First-principles data

| Crystal | Symmetry | Case | Theory | Remark | Zero-field splitting D (spin-spin part only) [MHz] | Size of the zero-field splitting E (spin-spin part only) [MHz] |
|---|---|---|---|---|---|---|
| 4H-SiC | P63mc | B on Si's site next to Mg on Si's site, 4H polytype, charge +1, spin 1, on the quasi-cubic site of Si and the quasi-cubic site of Si, about C1 symmetry | HSE06 | such values missed their lab check; not corrected for spin contamination | 1655 | 219 |
| hexagonal boron nitride | - | Be substituting for B paired with C substituting for N, at the measured lattice, charge 0, spin 1, about C2v symmetry | r²SCAN on HSE06 geometries | such values missed their lab check; the ground state is unsure; not corrected for spin contamination; values under 150 MHz may be the supercell's | 19309 | 32 |